Simulation summary

We ran transition-state theory on rev-vdW-DF2//r²SCAN+rVV10 on H2O adsorbed on a full inhibitor layer of trimethoxy(propyl)silane (bound by Si(nPr)(OMe)3 + H* → SiC5H13O2* + CH4O; 2.0 per nm²) on amorphous TiO2 with 4.1×10¹⁴ OH/cm² (1.46 nm² cell) (remark: r2SCAN+rVV10 missed its lab check on layers' densities and losses; one patch of a glass that a learned potential made; the reference surface relaxed to a lower form) and found that its Arrhenius activation energy for molecular desorption (250 °C) is 0.63 eV, its log10[k_des,mol (s⁻¹)] at 150 °C is 8.6, its log10[k_des,mol (s⁻¹)] at 250 °C is 10.0, its log10[k_des,mol (s⁻¹)] at 350 °C is 11.0 and its log10[k_des,mol (s⁻¹)] at 450 °C is 11.7.
We ran r²SCAN+rVV10 on an inhibitor layer of N,N-dimethylaniline (bound by PhNMe2 → C8H10N* + ½ H2) on bare Mo(110) (1.54 nm² cell, 0.7 molecules per nm²) and found that its fractional surface coverage by the molecules' van der Waals spheres is 0.32, its largest gap diameter is 7.6 Å and its mean z_top of the molecules above the surface is 4.3 Å.
We ran r²SCAN+rVV10 on Si-alloyed polar Pca2₁ ZrO2 with Si on 6.25% of cation sites ((001) film at -2% biaxial strain, one quasi-random Zr30Si2O64 cell, uniform polarization reversal with oxygen crossing the cation planes, through Pbcm) (remark: this method missed its lab check; real films switch at far lower fields) and found that its Ec,int from the path's maximum slope, forward direction is 25.6 MV/cm and its theoretical intrinsic coercivity from the steepest slope of the polarization-reversal path, backward is 14.4 MV/cm.
We ran HSE06 on rhenium on the gallium site (ReGa) in β-gallium(III) oxide (in its lowest form at each charge) (remark: not checked against measurements) and found that its (3+/2+) CTL above the VBM is 1.11 eV, its pressure dependence of the (+3/+2) level above EV, d(ET − EV)/dP is -10 meV/GPa and its pressure dependence of the (+3/+2) level depth below EC, d(EC − ET)/dP is 56 meV/GPa.
We ran DD-PBE0 on Cl occupying the oxygen site in amorphous 1:1:4 In-Ga-Zn oxide (mean over sites) (remark: a learned potential made the glass; not checked against measurements; some of its traps are shallow in r2SCAN, and may ionise in a larger cell) and found that its (+/-) CTL below the CBM is -0.29 eV.
When the reaction Ru(acac)2(CO)2* → Ru(acac)(CO)2* + acac* on Ru(10-15) (acac: acetylacetonate) is calculated with harmonic transition-state theory on r²SCAN+rVV10//rev-vdW-DF2 (remark: the same calculation in rev-vdW-DF2 missed its lab check on barriers; DFT didn't follow the whole path), the 200 °C forward rate constant, log10(k/s⁻¹) is 12.1, the 300 °C forward rate constant, log10(k/s⁻¹) is 12.2, the 400 °C forward rate constant, log10(k/s⁻¹) is 12.3, the 300 °C reverse rate constant per site at unit coverages, log10(k/s⁻¹) is -14.6 and the log10 of the reaction probability per incident gas molecule at 300 °C is 0.0.
When the bond-breaking step that turns adsorbed (CH3)3CNH2 into adsorbed (CH3)3CNH plus hydrogen adatom on N/Ti-terminated TiN(100) is calculated with rev-vdW-DF2, the N-H bond length in the transition state (breaking bond) is 1.52 Å, the magnitude of the TS imaginary frequency with the slab atoms held fixed is 476 cm⁻¹, the q_Bader(ads) at the TS is -0.15 e and the E_ZPE(TS) − E_ZPE(IS) is -0.18 eV.
When Nb_5/h-BN monolayer (lowest flat-lying form) is calculated with r²SCAN+rVV10, the minimum intra-cluster Nb-Nb bond length is 2.29 Å, the shortest bond length to surface N is 2.21 Å, the net Bader charge of the cluster is 1.45 e, the Hirshfeld-partitioned net spin moment on the supported cluster is 1.0 Bohr magnetons and the adhesion energy relative to the free cluster frozen in its supported geometry (positive = bound) is 3.87 eV.
We ran PBEsol on the solute W on the (111) surface of Cu (Fm-3m) (unreconstructed, with the B step (close-packed, with a triangular microfacet), on the vicinal (332) surface with terraces 11.7 Å wide, one W per 7.6 Å of step, with W in place of a top-layer Cu atom in the terrace's middle) and found that its perpendicular distance d⊥ above the bulk-terminated terrace is -0.06 Å and its minimum W-Cu distance is 2.51 Å.
We ran r²SCAN+rVV10 on the short-circuited W(110)/Pca2_1-Hf0.5Zr0.5O2(001)/W(110) heterostructure (8 cation planes thick, ordered alloy, bcc W strained to fit the film, abrupt single-domain model, polarization counted from cubic fluorite, polarized from bottom to top, with one O moved from the film's outermost layer into the electrode at the top interface, one per 79 Å², neutral cell, planes counted from the interface that the polarization points away from) (remark: not checked against measurements) and found that its average cation Bader charge in cation layer 1 is 2.45 e, its average cation Bader charge in cation layer 2 is 2.67 e, its average cation Bader charge in cation layer 3 is 2.67 e, its average cation Bader charge in cation layer 4 is 2.67 e, its average cation Bader charge in cation layer 5 is 2.67 e and its average cation Bader charge in cation layer 6 is 2.67 e.
When N,N'-diisopropylacetamidine adsorbed on α-cristobalite SiO2(101) with 4.9 single silanols per nm² (coverage 0.61 per nm², intact) is calculated with r²SCAN+rVV10, the closest H···N hydrogen-bonding contact, surface O-H as donor is 1.61 Å and the largest Δd(C-N) on adsorption is 0.025 Å.
We ran rev-vdW-DF2 on r²SCAN+rVV10 geometries on the reaction Si-N + NH3 → Si-NH2 + H-N of one molecule with one Si-N bond in Si2N2O in the amorphous state (at one 1.87 Å bond picked for a low product, with the attacked Si bonded to 1 O and 3 N, and the leaving N to 3 Si at angles of 89° and 153° to the bond) (remark: barely checked against measurements; a learned potential made the glass; probably about 0.2 eV too low, to judge by coupled cluster on molecules; the highest of 2 saddles) and found that its barrier height ΔE‡ relative to the infinitely separated molecule and glass is 0.65 eV and its barrier height from the molecule's lowest-energy configuration adjacent to the bond is 1.01 eV.
When Cr on Ga's site in ZnInGaO4 (R3m) is calculated with r²SCAN with HSE06 band edges (remark: a charge may not be stable; the carriers may be the host's own; this method missed its lab check), the max. stable charge state q is 3 e.
We ran HSE06 on r²SCAN geometries on an O atom (bonded to 1 In and 3 Zn; 2.82 Å from the defect) at interstitial H (charge -1; as a hydroxyl; nearest metals Zn at 2.1 Å, In at 2.4 Å, Zn at 2.5 Å, Zn at 2.6 Å and Zn at 2.9 Å) in a-In–Ga–Zn–O with cation ratio In:Ga:Zn = 5:1:6 (remark: such values missed their lab check; a learned potential made the glass; the structure isn't a minimum in HSE06; it may ionize in a larger cell; metals trap two of the electrons, and in HSE06 such forms are almost never as stable as charge +1; includes a lasting rearrangement of the glass) and found that its ¹⁷O quadrupolar coupling constant C_Q is 2.73 MHz.
We ran optB88-vdW//rev-vdW-DF2 on the surface reaction H2O* → OH* + H* on the Si-terminated PtSi(011) surface (axes b < a < c) (remark: not checked against measurements) and found that its ΔE of reaction with adsorbates at infinite separation is -1.65 eV.
When the reactant complex (RC) for the ligand-exchange reaction TiF4 + Al(CH3)2Cl → TiClF3 + Al(CH3)2F in the gas phase (singlet) is calculated with PW6B95-D3(BJ)//ωB97X-D3(BJ) (remark: not checked against measurements), the enthalpy minus the summed enthalpies of the isolated reactants, all at 298 K is -51.6 kJ mol⁻¹.
We ran transition-state theory on r²SCAN+rVV10 on MoCl5 adsorbed on a full inhibitor layer of methanesulfonic acid (bound by MeSO3H → CH3SO3* + ½ H2; 6.1 per nm²) on clean W(110) (1.48 nm² cell) (remark: not checked against measurements; each molecule is taken to wait as the bound ion; the adsorbed precursor is ionized, so this holds only at about one per cell; with estimated vibrations) and found that its Arrhenius activation energy for molecular desorption (400 °C) is 1.87 eV, its log10(A_des / s⁻¹) for molecular desorption at 400 °C is 16.8, its log10[k_des,mol (s⁻¹)] at 250 °C is -1.2, its log10[k_des,mol (s⁻¹)] at 400 °C is 2.9 and its log10[k_des,mol (s⁻¹)] at 550 °C is 5.4.
We ran HSE06 on r²SCAN+rVV10 geometries on polar orthorhombic (Pca21) ZrO2 with Yb on 18.8% of the cation sites and compensating vacancies on 4.69% of the O sites (stress-free, one quasi-random Zr26Yb6O61 cell) (remark: not checked against measurements; the polar phase is strongly distorted; 4f levels left out) and found that its calculated electronic band gap (counting any defect levels) is 5.12 eV.
When the gas-phase reaction RuO2I2⁻ → RuOI2⁻ + O is calculated with ωB97M-V//ωB97X-D3(BJ) (remark: not checked against measurements; unsure, as CCSD(T) disagrees), the dissociation energy (T = 0 K) is 3.96 eV.
We ran r²SCAN+rVV10 on Ge-alloyed polar Pca2₁ ZrO2 with Ge on 6.25% of cation sites ((111) film at -1% biaxial strain, one quasi-random Zr30Ge2O64 cell, uniform polarization reversal with the polar and spacer layers swapping roles) (remark: not checked against measurements) and found that its ferroelectric switching energy barrier is 13.9 meV per formula unit, its relative energy of the reversed state (initial state = 0, dopants not redistributed) is 0.0 meV per formula unit, its ½ΔP on switching, c-axis component is 45.4 μC cm⁻² and its spontaneous polarization along the film normal is 26.9 μC cm⁻².
When SnO2 (P42/mnm) with W on 4.17% of the Sn sites (1.1×10²¹ cm⁻³) (periodic array of neutral dopants, at the undoped r2SCAN lattice, no spin-orbit coupling) is calculated with HSE06 on r²SCAN geometries (remark: this method missed its lab check; dopant states pin the Fermi level, so the carrier count is an estimate), the cc component of the optical mass tensor for undoped host bands rigidly filled to the same electron density is 0.310 m_0 and the optical effective mass perpendicular to the c axis (undoped host, rigid bands, same electron concentration) is 0.382 m_0.
When the Si-terminated fluorite CoSi2(111) / 4 atomic planes of bcc Mo(110) / Si-terminated fluorite CoSi2(111) junction (listed from the bottom up, matched at 8:15:8 surface cells, strained by up to 3%, each crystal's close-packed rows turned from the last one's by 5° then 5°, the two leads aligned) is calculated with r²SCAN + Landauer transport (remark: this method missed its lab check on sharp joins of pure metals; an idealized interface), the resistance-area product is 2.65 fΩ m², the average probability of electron reflection is 68.4 % and the Landauer conductance per unit area is 0.2576 ×10¹⁵ S/m².
When w-Zn0.67Mg0.33O with 8.33% Al and 4.17% compensating vacancies on the cation sublattice (stress-free, one quasi-random Zn26Mg16Al4O48 cell) is calculated with r²SCAN+rVV10, the mean Z* of Zn normal to the c axis is 1.98 e, the average Born effective charge of Zn along the c axis is 2.04 e, the mean Z* of Mg normal to the c axis is 1.90 e, the average Born effective charge of Mg along the c axis is 1.98 e, the mean Z* of Al normal to the c axis is 2.67 e and the average Born effective charge of Al along the c axis is 2.69 e.
We ran HSE06 on r²SCAN+rVV10 geometries on ZrO2 in the polar orthorhombic Pca2_1 phase ((101) film at -2% biaxial strain) (remark: not checked against measurements) and found that its calculated electronic band gap is 5.51 eV.
When the reaction Hf(NEtMe)4 → C12H31HfN4* + H* (by C-H scission, with further changes of bonds; Hf(NEtMe)4 = tetrakis(ethylmethylamido)hafnium) on clean (001) surface of C54-type TiSi2 (1.57 nm² cell, gas at 10 Pa) is calculated with transition-state theory on rev-vdW-DF2//r²SCAN+rVV10 (remark: this method missed its lab check on sticking probabilities; includes a rearrangement of the surface; other bonds change too; the slab has a lower form), the Arrhenius activation energy at 250 °C, relative to the adsorbed state is 0.92 eV and the log10(k/s⁻¹) from the adsorbed state at 250 °C is 2.8.
We ran ωB97M-V//PBE0-D3(BJ) on the gas-phase reaction AlCl2(NEtMe) → AlCl2(NHMe) + C2H4 (remark: not checked against measurements) and found that its molar enthalpy of reaction, Δ_rH_m, at 298 K is 76.1 kJ mol⁻¹, its Gibbs free energy of reaction at 298 K and 1 bar is 28 kJ mol⁻¹, its Gibbs free energy of reaction at 500 K and 1 bar is -7 kJ mol⁻¹ and its Gibbs free energy of reaction at 700 K and 1 bar is -41 kJ mol⁻¹.
When gaseous Ni(dmamp)2 (name: bis(1-dimethylamino-2-methyl-2-propoxo)nickel) is calculated with ωB97M-V//ωB97X-D3(BJ), the contribution of nickel 3d atomic orbitals to the molecular orbital that loses an electron on vertical ionization is 76 %, the contribution of oxygen 2p atomic orbitals to the molecular orbital that loses an electron on vertical ionization is 21 % and the root-mean-square radius of the orbital emptied on vertical ionisation is 1.2 Å.
We ran a collision-limit estimate on PBE0-D3(BJ) on the gas-phase reaction SiMe(NMe2)3 → SiMe(NMe2)2 + NMe2 (remark: not checked against measurements) and found that its common logarithm of an upper bound on the high-pressure-limit rate constant in s⁻¹ at 200 °C is -21.8, its common logarithm of an upper bound on the high-pressure-limit rate constant in s⁻¹ at 300 °C is -14.4 and its common logarithm of an upper bound on the high-pressure-limit rate constant in s⁻¹ at 400 °C is -9.2.
We ran B3LYP-D4/C-PCM with no outer waters on aqueous [Cr(C6H5N3)(H2O)5]³⁺ (octahedral, quartet, ligand bound by 1 ring N, protonated at ring N; ligand, in any protonation state: benzotriazole) and found that its Cr-N(ring) coordination bond length is 2.029 Å, its min. Cr–water bond length is 1.994 Å and its longest Cr–OH2 bond length is 2.018 Å.
When a surface Hf atom (bonded to 6 O, and to C of the adsorbate; 3.2 Å below the adsorbate-free surface's top heavy atom) beside intact adsorbed 1,3-dimethylimidazol-2-ylidene on amorphous HfO2 with 6.7 OH per nm² (coverage 0.84 per nm²) is calculated with r²SCAN on r²SCAN+rVV10 geometries (remark: one small patch, and a learned potential made the glass), the net Bader charge of the hafnium atom in the ground state is 2.62 e and the Bader charge on core-ionised Hf, counting the hole's positive charge is 2.74 e.
When a free-standing (-111) film of 3 cation layers cut from monoclinic (P21/c) Hf0.5Zr0.5O2 (Hf and Zr in alternate planes, in-plane lattice relaxed, with areas as cut, bare) is calculated with r²SCAN on r²SCAN+rVV10 geometries (remark: not checked against measurements), the E_surf (mean of both faces) is 1.16 J/m2, the energy with respect to the bulk monoclinic (P21/c) phase is 531.5 meV per cation and the absolute vacuum-level difference between the two surfaces is 0.00 eV.
We ran HSE06 on r²SCAN geometries on an O atom (bonded to 1 In and 3 Zn at 1.95 to 2.14 Å) in amorphous indium-zinc oxide (1:3 In:Zn) (defect-free, quenched sample 2) (remark: such values missed their lab check; a learned potential made the glass; the sign means little, as η is near 1) and found that its ¹⁷O quadrupolar coupling constant C_Q is -2.09 MHz.